Formula & System & Theory & Remark & Quadrupolar coupling C_Q(²H) [MHz] & Asymmetry parameter η of the electric field gradient tensor \\
\hline
low-density amorphous InGaZnO4 (4.75 g/cm³) & H atom (neighbours Ga at 1.60 Å (which has 3 O), Zn at 2.05 Å (4 O); nearest O at 2.78 and 2.83 Å) at interstitial H (charge -1; as H on metal; nearest metals Ga at 1.6 Å, Zn at 2.1 Å, Ga at 3.2 Å, Zn at 3.4 Å and In at 3.7 Å) & r2SCAN & such values missed their lab check, which had only other elements; a learned potential made the glass; usually not the lowest form at this charge & 0.065 & 0.22 \\